Simulation summary

## reaction Ir(MeCp)(chd)* + O* → Ir(cyclo[CH2CHCHCHCHCH])(MeCp)* + OH* on Ir(100), chd: 1,3-cyclohexadiene
harmonic transition-state theory on RPBE//rev-vdW-DF2 results
remark: a bond is so stretched that an adsorbate may be little more than its pieces; an adsorbate's ring lies on the surface, and has nearly left its metal; DFT didn't follow the whole path
log10 of the backward rate constant in s⁻¹ (300 °C, per site at unit coverages): -1.1

## surface reaction SiH2F_ads → SiHF_ads + H_ads on NiSi(010) terminated by both Ni and Si atoms (axis convention b < a < c)
harmonic transition-state theory on r²SCAN+rVV10//rev-vdW-DF2 results
remark: the same calculation in rev-vdW-DF2 missed its lab check on barriers; the saddle has no imaginary mode on a rigid slab; the barrier may be too low, as DFT didn't follow the whole path
log10 of the backward rate constant in s⁻¹ (300 °C, per site at unit coverages): 5.3